Compound & Space group & Case & Theory & Result \\
\hline
Yb3TaO6 & C2/m & - & DFT (r2SCAN) & Bader partial charge averaged over Yb sites 1.81 e; Bader partial charge averaged over Ta sites 2.97 e; Bader partial charge averaged over O sites -1.40 e \\
diamond cubic Si & Fd-3m & interstitial F next to interstitial H & DFT (r2SCAN) & pair binding energy for Fᵢ⁺ + Hᵢ⁻ ⇌ (Fᵢ–Hᵢ)⁰ (isolated defects minus complex) 1.73 eV \\
scandium rhodium iridium boride ScRhIr₂B₂ & Cmmm, orthorhombic & - & DFT (r2SCAN) & absolute value of eQV_zz/h at the boron nucleus 0.082 MHz \\
intermetallic La₆CoIrIn₂ & I4/mmm, tetragonal & - & DFT (r2SCAN) & absolute value of eQV_zz/h at the iridium nucleus 135 MHz; highest nuclear quadrupole resonance frequency of iridium 67.4 MHz \\
CdIn₄As₄S & R3m, rhombohedral & substitutional Gd impurity at the Cd site, under the most favorable growth conditions for the defect & r2SCAN+rVV10 with HSE06 band edges & formation energy at the VBM for charge state +1 0.88 eV; formation energy at the VBM for charge state 0 1.35 eV \\
calcium silver fluoride CaAg₂F₆ & P1̄, triclinic & - & hybrid DFT (HSE06) & theoretical direct band gap 2.94 eV \\
Mn(SO4)2 & C2/m & at 300 K & r2SCAN+U+rVV10 & lattice thermal conductivity κ_L of an individual 100 nm crystallite along the a axis 1.3 W/(m K); κ_L ∥ b (within one 100 nm grain) 0.66 W/(m K); lattice thermal conductivity κ_L of an individual 100 nm crystallite along the c axis 12 W/(m K) \\
palladium gold hydride Pd₆AuH₃ & P1, triclinic & 197Au Mössbauer spectrum & DFT (r2SCAN) & QS(Au) 0.11 mm/s; V_zz at the Au nucleus 0.91 ×10²¹ V/m²; EFG asymmetry (Au) 0.84 \\
olivine FePO4 & Pnma & - & r2SCAN + SOC & magnetocrystalline anisotropy constant 0.061 MJ/m³; magnetic anisotropy energy (MAE) 0.026 meV per magnetic atom \\
rubidium gold oxide Rb₄AuO & Cmcm, orthorhombic & - & r2SCAN+rVV10 & V_zz at the Au nucleus 2.33 ×10²¹ V/m²; EFG asymmetry (Au) 0.95; absolute value of eQV_zz/h at the gold nucleus 30.8 MHz; highest nuclear quadrupole resonance frequency of gold 17.6 MHz \\
Y6RuSb2 & P-62m & - & r2SCAN+rVV10 & highest nuclear quadrupole resonance frequency of antimony 9.95 MHz \\
thorium iridium germanide Th₃Ir₂Ge₄ & C2/m, monoclinic & - & DFT (r2SCAN) & V_zz at the Ir nucleus 33.4 ×10²¹ V/m²; EFG asymmetry (Ir) 0.34; absolute value of eQV_zz/h at the iridium nucleus 659 MHz; highest nuclear quadrupole resonance frequency of iridium 336 MHz \\